| Crystal | Space group | System | Method | Result |
|---|---|---|---|---|
| Al6PAs3Sb2 | P3m1 | at 6 GPa | DFT (PBE) | a-axis lattice constant 4.015 Å; c 19.92 Å; density 3.947 g/cm^3; average distance from each atom to its closest neighbor 2.433 Å; shortest bond length from Al to its first coordination sphere 2.337 Å; distance from aluminum to the furthest atom in its first coordination sphere 2.614 Å |
| Sc3Al2N5 | I4/mmm | - | MACE-MPA-0 (machine-learned potential) | cell volume per atom 10.5 A^3/atom |
| HgLi5 | P-6m2, No. 187 | - | PET-OMAD-S (machine-learned potential) | minimum optical phonon frequency ω_min at the Γ point (imaginary modes negative) 47.13 1/cm |
| WVO4 | P2_1/c, No. 14 | (010) in-plane biaxial strain of -1.6% | DFT (PBE) | a-axis lattice constant 5.480 Å; lattice parameter b 4.818 Å; c 5.520 Å; density 7.610 g/cm^3; average distance from each atom to its closest neighbor 1.969 Å; shortest bond length from W to its first coordination sphere 1.956 Å |